Computed values

PtAg, (110) film, about 8 Å thick ({100} on the underlying cubic axes) by DFT-r2SCAN => WF 4.85 eV